crystal & symmetry & case & theory & theoretical VBM–CBM gap [eV] \\
\hline
SnP & Cmc21, #36 & - & HSE06+D3(BJ) & 1.26 \\
CO2 & R-3m, #166 & under 1 GPa pressure & HSE06+D3 & 8.46 \\
AgCuAl2S4 & I-42m, #121 & (001) biaxial strain, ε = +1.5% & MS1 & 1.77 \\
MoTaS2Se2 & P-6m2 & -0.8% biaxial strain in the (0001) plane & rev-vdW-DF2 & 0.00 \\
PbMgSn2Se4 & Cmmm, #65 & - & HSEsol & 0.00 \\
BaSb & P63/mmc, #194 & - & HSE06 & 0.00 \\
ordered W0.5Mo0.5O3 & P3m1, #156 & P3m1 ordering, 33% unlike pairs & HSE06 & 3.06 \\
C4Cl4S3 & P-1, #2 & (001) biaxial strain, ε = +1.5% & PBE0 & 3.95 \\
Rb4SiO4 & P-1 & -3% uniaxial strain along [100], other dimensions held & HSE06@PBE & 4.47 \\
MgZnMo2N4 & P-3m1, #164 & uniaxially strained by -3.6% along [0001], zero transverse strain & HSE06 & 1.14 \\
MnGeBr4 & C2/m, #12 & - & PBEsol+DMFT & 3.13 \\
C10H8N2 & P21/c & at 3 GPa & HSE06+D3 & 3.92 \\